DFT results

3C-silicon carbide, Zr incorporated on the C sublattice (ZrC) / r2SCAN with HSE06 band edges (remark: less sure for a partly filled d or f shell; an unsure finite-size correction) / transition level above valence band (+3/+2) 0.63 eV / transition level below conduction band (+3/+2) 1.60 eV
an adatom of S on free-standing monolayer 1T-SnS2 / r2SCAN+rVV10 (remark: one charge is never the lowest in HSE06 (negative U); such values missed their lab check) / transition level above valence band (+2/+1) 0.29 eV / transition level below conduction band (+2/+1) 1.66 eV / transition level relative to the vacuum level (+2/+1) -6.82 eV / transition level above valence band (+1/0) 0.33 eV / transition level below conduction band (+1/0) 1.62 eV / transition level relative to the vacuum level (+1/0) -6.78 eV
rutile titanium dioxide (space group P42/mnm), F incorporated on the O sublattice (FO) / r2SCAN with HSE06 band edges + a polaron self-interaction correction (remark: the host's gap is unsure; this method missed its lab check) / transition level above valence band (+1/0) 3.26 eV / transition level below conduction band (+1/0) 0.12 eV
an adatom of Al on free-standing monolayer phosphorene / r2SCAN+rVV10 with spin–orbit coupling (remark: such values missed their lab check) / transition level above valence band (+1/0) 0.54 eV / transition level below conduction band (+1/0) 0.50 eV / transition level relative to the vacuum level (+1/0) -4.66 eV / transition level above valence band (0/-1) 1.20 eV / transition level below conduction band (0/-1) -0.17 eV / transition level relative to the vacuum level (0/-1) -4.00 eV
cubic scandium oxide, missing O atom (VO), lowest-energy configuration for each charge state / r²SCAN (remark: not checked against measurements) / transition level above valence band (+2/+1) 2.67 eV / pressure coefficient of the transition level's height above the valence band (+2/+1) -15 meV/GPa / pressure coefficient of the transition level's depth below the conduction band (+2/+1) 24 meV/GPa
hexagonal gallium nitride, B incorporated on the Ga sublattice (BGa), lowest-energy configuration for each charge state / r²SCAN (remark: one charge would lose its carrier to a band; not checked against measurements) / transition level above valence band (+1/0) -0.42 eV / pressure coefficient of the transition level's height above the valence band (+1/0) -42 meV/GPa / pressure coefficient of the transition level's depth below the conduction band (+1/0) 77 meV/GPa
In on Mo's site in free-standing monolayer 2H-MoTe2 / r2SCAN+rVV10 with spin–orbit coupling (remark: such values missed their lab check) / transition level above valence band (+1/0) -0.22 eV / transition level below conduction band (+1/0) 1.26 eV / transition level relative to the vacuum level (+1/0) -5.16 eV / transition level above valence band (0/-1) 0.64 eV / transition level below conduction band (0/-1) 0.40 eV / transition level relative to the vacuum level (0/-1) -4.30 eV
tungstenite (tungsten disulfide) (space group P63/mmc), In incorporated on the W sublattice (InW) / G₀W₀@r2SCAN + r2SCAN+rVV10 relaxation energies (remark: a doubtful quasiparticle; not converged with the cell's size; not checked against measurements) / transition level above valence band (0/-1) 0.50 eV